* orthorhombic PbKBrF2 in Cmcm: r2SCAN hole mass (along a) 2.1 m_e, hole mass (along c) 2.8 m_e, hole mass (along b) 8.5 m_e
* monoclinic YHo2Rb3Se6 in C2/m: r2SCAN+rVV10 energy of formation -2.04 eV per atom
* orthorhombic GeB3 in Imma: r2SCAN bulk modulus 152 GPa
* rhombohedral OsLa6O12 in R-3: r2SCAN shifted to the HSE06 gap calculated onset above band gap 0.06 eV, onset of direct absorption at 10 per μm 3.38 eV, direct absorption at 589 nm 0.00 per μm, efficiency of an ideal solar cell 0.5 μm thick by direct absorption 11.5 %
* monoclinic ScYBr3 in C2/m: r2SCAN+rVV10 energy above hull 22 meV/atom, cohesive energy 4.29 eV/atom, density 4.37 g/cm³
* monoclinic SmCe5N6 in C2/m: r2SCAN states at the Fermi level per eV per atom of its element (Ce 5d) 0.29, states at the Fermi level per eV per atom of its element (Ce 4f) 1.69, states at the Fermi level per eV per atom of its element (Sm 5d) 0.31, states at the Fermi level per eV per atom of its element (N 2p) 0.032
* hexagonal Sn3InLa5 in P63/mcm: r2SCAN net spin moment (with spin-orbit coupling) 2.65 μB per formula unit
* tetragonal Mn2Ba3O6 in I4/mmm: HSE06 sizes of the largest moments within atomic spheres (Mn) 3.27 μB, sizes of the largest moments within atomic spheres (O) 0.16 μB
* orthorhombic NiBa2As3 in Fmmm: r2SCAN+rVV10 mean interband ε2 from 800 to 2500 nm 17
* orthorhombic SrRa3Se4 in Cmmm: HSE06 calculated band gap 2.96 eV
* V4AlSnC2 in P-6m2: r2SCAN electrons per atom (filled shells, V 3d) 3.9, band centre from the Fermi level (filled shells, V 3d) -2.58 eV, electrons per atom (filled shells, Al 3p) 2.3, band centre from the Fermi level (filled shells, Al 3p) -3.25 eV, electrons per atom (filled shells, Sn 5s) 1.4, band centre from the Fermi level (filled shells, Sn 5s) -8.37 eV
* rhombohedral La2SF4 in R-3m: r2SCAN mean Bader charge (La) 2.28 e, mean Bader charge (S) -1.33 e, mean Bader charge (F) -0.80 e